Simulation summary

PBEsol ΔSCF on r²SCAN+rVV10 geometries predicts that an O atom (bonded to 2 O) of intact adsorbed O3 on bare monoclinic HfO2(001) (coverage 0.95 per nm²) (remark: not checked against measurements; the surface is metastable, as it has a lower form; at best metastable, as a reacted form is lower; a bond of the surface opens; less sure, as electrons probably drifted into a level that the hole pulls down) has a core-level O 1s binding-energy shift (relative to O bonded to 2 O in gaseous O3) of -6.71 eV.

RPBE ΔSCF on r²SCAN+rVV10 geometries gives an O atom (bonded to 3 Co of the surface; one of 2 alike) of the adsorbed product of the step O2 → O* + O* (O2 dissociates at its O-O bond) on bare (0001)-oriented cobalt surface (coverage = 1.19/nm2) (remark: not checked against measurements; the product may have lower forms) a core-level O 1s binding-energy shift (relative to O bonded to 2 H in gaseous H2O, after adding the adsorbate-free surface's work function) of -5.74 eV.

r²SCAN ΔSCF on HSE06 geometries predicts that an O atom (bonded to 3 Hf at 2.02 to 2.15 Å; 0.5 Å from the defect's centre; 2.3 Å into the amorphous HfO2 from the interface) at an O vacancy (charge +2; 1.9 Å into the amorphous HfO2 from the interface) in a stack of amorphous HfO2 on amorphous InGaZnO4 (remark: atoms' shifts narrowly missed their lab check; one small model of the interface; includes a wider rearrangement of the stack; atoms move off their sites; the defect has rebonded away from its first site) has a core-level O 1s binding-energy shift (relative to the mean line inside the amorphous HfO2 without the defect) of 0.46 eV.

r²SCAN ΔSCF on HSE06 geometries predicts that an added O atom (bonded to 1 H at 0.96 Å and 1 Si at 1.63 Å with an angle of 117°; 0.9 Å into the amorphous SiO2 from the Si0.75Ge0.25/SiO2 interface at the channel's lower face) at a Si dangling bond (backed by two Ge and one O) with added OH (charge 0; 0.4 Å into the amorphous SiO2 from the Si0.75Ge0.25/SiO2 interface at the channel's lower face) in a stack of HfO2/SiO2/Si0.75Ge0.25(001) (channel strained to Si) (remark: atoms' shifts narrowly missed their lab check; one small model of the interface; the alloy is an ordered stand-in) has a core-level O 1s binding-energy shift (relative to the mean line inside the amorphous SiO2 on the channel's upper face without the defect) of -0.42 eV.